Calculated properties

Q: What does r²SCAN give for the (211) surface plane of Co₇Hf₄Ge₆ (Im3̄m, #229)?
A: The adsorption energy of intact NH₃ (r²SCAN) is -1.47 eV.

Q: What does r²SCAN give for the (201) surface plane of Y₄GeTe₃ (Cmmm, #65)?
A: The adsorption energy of intact NH₃ (r²SCAN) is -1.03 eV.